Computed values

[DFT (r2SCAN)] amorphous In-Ga-O with In:Ga = 1:2, In atom (bonded to 6 O; to 5 O without the defect; 3.29 Å from the defect) at interstitial H (charge -1; as a hydroxyl; nearest metals Ga at 2.3 Å, Ga at 2.4 Å, Ga at 2.6 Å, Ga at 3.0 Å and In at 3.3 Å) (remark: such values missed their lab check, which had only other elements; a learned potential made the glass; metals trap two of the electrons, and in HSE06 such forms are almost never as stable as charge +1): quadrupole coupling C_Q of ¹¹⁵In = -213 MHz, field-gradient asymmetry η = 0.42
[r²SCAN with semicore states] amorphous InGaZnO_x (In/Ga/Zn molar ratio 3/2/1), In atom (bonded to 6 O at 2.12 to 2.26 Å), undefected host, quenched structure no. 4 (remark: such values missed their lab check, which had only other elements; a learned potential made the glass): quadrupole coupling C_Q of ¹¹⁵In = 211 MHz
[r²SCAN with semicore states] amorphous In-Zn-O with In:Zn = 2:1, In atom (bonded to 6 O at 2.16 to 2.33 Å), undefected host, quenched structure no. 8 (remark: such values missed their lab check, which had only other elements; a learned potential made the glass): quadrupole coupling C_Q of ¹¹⁵In = 218 MHz
[r²SCAN with semicore states] amorphous InGaZnO_x (In/Ga/Zn molar ratio 2/3/1), In atom (bonded to 5 O at 2.05 to 2.11 Å), undefected host, quenched structure no. 6 (remark: such values missed their lab check, which had only other elements; a learned potential made the glass): quadrupole coupling C_Q of ¹¹⁵In = 225 MHz
[LAK on r²SCAN geometries] amorphous In-Ga-Zn oxide (In:Ga:Zn = 10:1:1), In atom (bonded to 5 O; 3.54 Å from the defect) (the lower in coupling of 2 such) at an O vacancy (charge 0; the missing O was bonded to 3 In and 1 Ga; nearest metals Ga at 1.7 Å, In at 1.9 Å, In at 2.4 Å, In at 2.9 Å and In at 3.5 Å) (remark: such values missed their lab check, which had only other elements; a learned potential made the glass): quadrupole coupling C_Q of ¹¹⁵In = -349 MHz
[r²SCAN with semicore states] amorphous In-Zn-O with In:Zn = 1:2, In atom (bonded to 5 O at 2.10 to 2.26 Å), undefected host, quenched structure no. 6 (remark: such values missed their lab check, which had only other elements; a learned potential made the glass): quadrupole coupling C_Q of ¹¹⁵In = -201 MHz
[DFT (r2SCAN)] amorphous InGaZnO4 (cooled at 3 K/ps), In atom (bonded to 6 O; 3.73 Å from the defect) at an O vacancy (charge +2; the missing O was bonded to 2 In, 1 Ga and 1 Zn; nearest metals Zn at 2.3 Å, Ga at 2.3 Å, In at 2.4 Å, In at 2.4 Å and Zn at 3.7 Å) (remark: such values missed their lab check, which had only other elements; a learned potential made the glass): quadrupole coupling C_Q of ¹¹⁵In = -269 MHz, field-gradient asymmetry η = 0.58
[HSE06 on r²SCAN geometries] amorphous In-Ga-Zn oxide (In:Ga:Zn = 3:1:1), In atom (bonded to 6 O; 3.67 Å from the defect) (the lower in coupling of 2 such) at an O vacancy with one H 2.7 Å away (charge -1; as H on metal; the missing O was bonded to 2 In and 1 Ga; the metals nearest to the vacant site are In at 1.5 Å, Ga at 1.7 Å, In at 2.9 Å, Zn at 3.2 Å and In at 3.3 Å) (remark: such values missed their lab check, which had only other elements; a learned potential made the glass; metals trap two of the electrons, and in HSE06 such forms are almost never as stable as charge +1; includes a lasting rearrangement of the glass): quadrupole coupling C_Q of ¹¹⁵In = 164 MHz
[HSE06 on r²SCAN geometries] amorphous InGaZnO_x (In/Ga/Zn molar ratio 2/1/1), In atom (bonded to 6 O; 3.56 Å from the defect) at an O vacancy (charge +2; the missing O was bonded to 3 In and 1 Ga; nearest metals In at 2.2 Å, In at 2.3 Å, Ga at 2.4 Å, In at 2.5 Å and In at 3.3 Å) (remark: such values missed their lab check, which had only other elements; a learned potential made the glass; the sign means little, as η is near 1): quadrupole coupling C_Q of ¹¹⁵In = 235 MHz
[LAK on r²SCAN geometries] a-In2O3, In atom (bonded to 6 O at 2.15 to 2.30 Å), undefected host, quenched structure no. 5 (remark: such values missed their lab check, which had only other elements; a learned potential made the glass): quadrupole coupling C_Q of ¹¹⁵In = -88 MHz
[LAK on r²SCAN geometries] amorphous In-Ga-O with In:Ga = 2:1, In atom (with a share of the trapped electrons; neighbours O at 2.15, 2.21, 2.34 and 2.45 Å; nearest metal Ga at 3.07 Å; 3.48 Å from the defect) at an O vacancy holding one H (charge -1; as H on metal; the missing O was bonded to 2 In and 1 Ga; nearest metals Ga at 1.8 Å, In at 2.0 Å, In at 2.4 Å, In at 3.4 Å and In at 3.5 Å) (remark: such values missed their lab check, which had only other elements; a learned potential made the glass; it may ionize in a larger cell; metals trap two of the electrons, and in HSE06 such forms are almost never as stable as charge +1; includes a lasting rearrangement of the glass): quadrupole coupling C_Q of ¹¹⁵In = 257 MHz, field-gradient asymmetry η = 0.64
[LAK on r²SCAN geometries] amorphous In-Zn oxide (In:Zn = 5:1), In atom (bonded to 6 O at 2.07 to 2.42 Å), defect-free, quenched sample 3 (remark: such values missed their lab check, which had only other elements; a learned potential made the glass): quadrupole coupling C_Q of ¹¹⁵In = 142 MHz
[DFT (r2SCAN)] amorphous In-Ga-O with In:Ga = 3:1, In atom (bonded to 6 O; 3.66 Å from the defect) at interstitial H (charge -1; as H on metal; nearest metals In at 1.8 Å, In at 2.0 Å, Ga at 2.9 Å, In at 3.1 Å and In at 3.3 Å) (remark: such values missed their lab check, which had only other elements; a learned potential made the glass; usually not the lowest form at this charge): quadrupole coupling C_Q of ¹¹⁵In = 237 MHz, field-gradient asymmetry η = 0.36
[HSE06 on r²SCAN geometries] amorphous In-Ga-O with In:Ga = 1:5, In atom (bonded to 5 O; 3.15 Å from the defect) at interstitial H (charge -1; as a hydroxyl; nearest metals Ga at 2.4 Å, In at 2.6 Å, Ga at 2.6 Å, Ga at 2.9 Å and In at 3.2 Å) (remark: such values missed their lab check, which had only other elements; a learned potential made the glass; metals trap two of the electrons, and in HSE06 such forms are almost never as stable as charge +1; includes a lasting rearrangement of the glass): quadrupole coupling C_Q of ¹¹⁵In = 327 MHz
[HSE06 on r²SCAN geometries] amorphous In-Ga-O with In:Ga = 1:1, In atom (bonded to 5 O; 2.64 Å from the defect) at an O vacancy holding one H (charge -1; as H on metal; the missing O was bonded to 3 In and 1 Ga; nearest metals Ga at 1.9 Å, In at 2.4 Å, In at 2.6 Å, In at 2.7 Å and In at 3.1 Å) (remark: such values missed their lab check, which had only other elements; a learned potential made the glass; it may ionize in a larger cell; metals trap two of the electrons, and in HSE06 such forms are almost never as stable as charge +1; includes a lasting rearrangement of the glass): quadrupole coupling C_Q of ¹¹⁵In = 131 MHz
[DFT (r2SCAN)] amorphous In-Ga-Zn oxide (In:Ga:Zn = 5:1:3), In atom (bonded to 5 O and 1 H; to 6 O without the defect; 2.00 Å from the defect) at an O vacancy holding one H (charge +1; as H on metal; the missing O was bonded to 3 In and 1 Zn; nearest metals Zn at 1.9 Å, In at 2.1 Å, In at 2.2 Å, In at 2.8 Å and Zn at 3.0 Å) (remark: such values missed their lab check, which had only other elements; a learned potential made the glass): quadrupole coupling C_Q of ¹¹⁵In = 130 MHz, field-gradient asymmetry η = 0.37
[LAK on r²SCAN geometries] amorphous InGaZnO_x (In/Ga/Zn molar ratio 1/1/4), In atom (neighbours O at 2.03, 2.15, 2.19 and 2.25 Å; H at 1.78 Å; nearest metal Zn at 3.00 Å; 1.78 Å from the defect) at an O vacancy holding two H (charge 0; as two H on metals; the missing O was bonded to 1 In, 1 Ga and 2 Zn; nearest metals Ga at 1.8 Å, Zn at 2.1 Å, In at 2.4 Å, Zn at 2.6 Å and Ga at 3.3 Å) (remark: such values missed their lab check, which had only other elements; a learned potential made the glass): quadrupole coupling C_Q of ¹¹⁵In = -411 MHz, field-gradient asymmetry η = 0.80
[LAK on r²SCAN geometries] amorphous InGaZnO_x (In/Ga/Zn molar ratio 1/3/6), In atom (bonded to 6 O; 2.80 Å from the defect) at interstitial H (charge +1; as a hydroxyl; nearest metals Zn at 2.4 Å, Zn at 2.4 Å, Zn at 2.5 Å, In at 2.8 Å and Ga at 2.8 Å) (remark: such values missed their lab check, which had only other elements; a learned potential made the glass; includes a lasting rearrangement of the glass): quadrupole coupling C_Q of ¹¹⁵In = -78 MHz
[LAK on r²SCAN geometries] amorphous InGaZnO_x (In/Ga/Zn molar ratio 4/1/1), In atom (bonded to 6 O at 2.07 to 2.61 Å), undefected host, quenched structure no. 6 (remark: such values missed their lab check, which had only other elements; a learned potential made the glass): quadrupole coupling C_Q of ¹¹⁵In = -355 MHz
[HSE06 on r²SCAN geometries] amorphous InGaZnO_x (In/Ga/Zn molar ratio 4/2/3), In atom (bonded to 4 O; to 5 O without the defect; 2.52 Å from the defect) at an O vacancy with one H 2.8 Å away (charge -1; as H on metal; the missing O was bonded to 3 In; the metals nearest to the vacant site are In at 1.9 Å, In at 2.0 Å, In at 2.5 Å, In at 3.1 Å and In at 3.2 Å) (remark: such values missed their lab check, which had only other elements; a learned potential made the glass; metals trap two of the electrons, and in HSE06 such forms are almost never as stable as charge +1): quadrupole coupling C_Q of ¹¹⁵In = 271 MHz
[DFT (r2SCAN)] amorphous InGaZnO_x (In/Ga/Zn molar ratio 5/1/6), In atom (bonded to 6 O; to 5 O without the defect; 3.69 Å from the defect) at an O vacancy with one H 3.2 Å away (charge -1; as H on metal; the missing O was bonded to 1 In, 1 Ga and 1 Zn; the metals nearest to the vacant site are In at 1.7 Å, In at 2.0 Å, In at 2.3 Å, Zn at 2.3 Å and Zn at 3.7 Å) (remark: such values missed their lab check, which had only other elements; a learned potential made the glass; the structure isn't a minimum in HSE06; metals trap two of the electrons, and in HSE06 such forms are almost never as stable as charge +1): quadrupole coupling C_Q of ¹¹⁵In = -143 MHz, field-gradient asymmetry η = 0.30
[LAK on r²SCAN geometries] amorphous In-Zn oxide (In:Zn = 1:1), In atom (bonded to 5 O at 2.05 to 2.31 Å), defect-free, quenched sample 5 (remark: such values missed their lab check, which had only other elements; a learned potential made the glass): quadrupole coupling C_Q of ¹¹⁵In = 104 MHz
[HSE06 on r²SCAN geometries] amorphous InGaZnO_x (In/Ga/Zn molar ratio 2/1/3), In atom (bonded to 6 O; 3.71 Å from the defect) at an O vacancy (charge +2; the missing O was bonded to 1 In, 1 Ga and 2 Zn; nearest metals Zn at 2.2 Å, Ga at 2.3 Å, Zn at 2.4 Å, In at 2.6 Å and Zn at 3.4 Å) (remark: such values missed their lab check, which had only other elements; a learned potential made the glass): quadrupole coupling C_Q of ¹¹⁵In = -239 MHz